DFT results

According to PET-OMat-S (machine-learned potential), SiTaTi (Fmmm) has a bulk modulus K of 172 GPa.
At the DFT-PBEsol level, Au3Pt2 (R-3m) (biaxially strained by -1% in the (0001) plane) shows a density of states within about 0.2 eV of the Fermi energy of 0.439 states/eV per atom, an E_strain of 3.315 meV atom⁻¹ and a mean biaxial stress (tension positive) of -3.433 GPa.
According to DFT-r2SCAN, Ba2BeN2 (I4/mmm) has a theoretical density of 5.062 g/cc, a mean nearest-neighbour (NN) spacing of 2.006 Å, a unit-cell parameter a of 4.104 Å, a unit-cell parameter c of 12.14 Å and an average of the 5 shortest interatomic distances from the Ba site of 2.873 Å.
According to PET-OMat-S (machine-learned potential), MnTa2 (I4/mmm) has a bulk modulus K of 216 GPa.
According to r2SCAN+rVV10, HfTe2 (P63mc) (fixed TiTe2 cell) has a mean nearest-neighbour (NN) spacing of 2.838 Å and an average of the 6 shortest interatomic distances from the Hf site of 2.839 Å.
According to HSEsol, BeZn3S4 (P-43m) (+1.6% uniaxial strain along [001], other dimensions held) has a theoretical band gap of 3.8 eV.
At the LAK level, MgSc2Zr (P4mm) shows a ΔH_f of 0.0 eV/atom.
According to DFT-HSE06, BiBr5CdClIn (P1) has a theoretical density of 4.379 g/cc, a mean nearest-neighbour (NN) spacing of 2.807 Å, a unit-cell parameter a of 7.268 Å, a cell length b of 7.222 Å, a unit-cell parameter c of 7.222 Å and a Cl–neighbour distance averaged over the 2 closest atoms of 2.707 Å.
According to PBEsol+D3, Zn3Al3SbAs2Se3 (Cm) has a ΔH_f of -0.5 eV/atom.
According to DFT-PBEsol, Al4LaY (F-43m) (fixed YScAl4 cell) has a lowest zone-center optical phonon frequency (negative if imaginary) of 147.8 cm-1.
At the DFT-r2SCAN level, CdMg2Se2Te4Zn3 (C2) shows a Zn–neighbour distance averaged over the 4 closest atoms of 2.607 Å and a Cd–neighbour distance averaged over the 4 closest atoms of 2.800 Å.
At the DFT-HSE06 level, Mg3Pd6Ti2Zr (Immm) shows a theoretical band gap of 0.0 eV.